Within DFT-PBE, Ni4Cu5Sn3 in P3m1 is found to have a D(E) averaged from about 0.4 eV below to about 0.4 eV above E_F of 0.435 states/eV per atom.
ordered TaMoS2.5Se1.5 in Pm was studied in PBE+D3(BJ) (remark: doubtful), where its D(E) averaged from about 0.4 eV below to about 0.4 eV above E_F equals 0.459 states/eV per atom.